DFT results

Task: estimate the GGA-PBEsol result for C15 Al$_2$Sc.
Answer: mass density 3.08 g/cm3, energy above the convex hull of competing phases -20 meV per atom and density of states at the Fermi level 0.63 per eV per atom
Experimentally, Al2Sc (Fd-3m) has a density of 3.017 g/cm³ (X-ray density).

Q: What does rev-vdW-DF2 give for YGaSe3 in Cmc21?
A: The mass density is 4.77 g/cm3 and the energy above the convex hull of competing phases is 49 meV per atom.

Task: estimate the r2SCAN+rVV10 result for Zr$_2$Pa in P$\bar{6}$m2, #187.
Answer: mass density 9.84 g/cm3, energy above the convex hull of competing phases 62 meV per atom, atomization energy per atom 6.21 eV/atom and density of states at the Fermi level 1.33 per eV per atom

Q: What does r²SCAN give for trigonal lithium hexafluorozirconate?
A: The mass density is 3.69 g/cm3, the energy above the convex hull of competing phases is -10 meV per atom and the atomization energy per atom is 5.26 eV/atom.

Task: estimate the r2SCAN+rVV10 result for V$_2$Ba$_3$S$_8$ in R$\bar{3}$m, #166.
Answer: mass density 3.81 g/cm3, energy above the convex hull of competing phases -19 meV per atom and atomization energy per atom 4.87 eV/atom

Task: estimate the r²SCAN result for DyNi4As2 in P42/mnm.
Answer: mass density 9.40 g/cm3, energy above the convex hull of competing phases 5 meV per atom and density of states at the Fermi level 0.72 per eV per atom

Task: estimate the r²SCAN result for CdDy$_2$Te$_4$ in Fd$\bar{3}$m, #227.
Answer: mass density 6.33 g/cm3 and energy above the convex hull of competing phases 18 meV per atom

Q: What does r²SCAN give for ReHf$_2$Li in Fm$\bar{3}$m, #225?
A: The mass density is 13.04 g/cm3, the energy above the convex hull of competing phases is 8 meV per atom, the atomization energy per atom is 5.65 eV/atom and the density of states at the Fermi level is 0.71 per eV per atom.

Task: estimate the r²SCAN result for Bi15InNb16O64 in P1.
Answer: mass density 7.33 g/cm3, energy above the convex hull of competing phases 14 meV per atom and atomization energy per atom 5.65 eV/atom

Task: estimate the r²SCAN result for Co$_3$La$_4$O$_9$ in Pnma, #62.
Answer: mass density 6.67 g/cm3, energy above the convex hull of competing phases 43 meV per atom and atomization energy per atom 6.17 eV/atom

Task: estimate the r²SCAN result for Ni2MnGa in Fm-3m.
Answer: mass density 8.37 g/cm3, energy above the convex hull of competing phases 11 meV per atom, atomization energy per atom 4.22 eV/atom and density of states at the Fermi level 0.81 per eV per atom
Measurements on Ni2MnGa (Fm-3m) find a density of 8.1 g/cm³ (cubic austenite, single crystal, composition close to stoichiometric).

Task: estimate the r²SCAN result for HfMnSr$_2$O$_6$ in I4/m, #87.
Answer: mass density 6.85 g/cm3, energy above the convex hull of competing phases 3 meV per atom and atomization energy per atom 6.16 eV/atom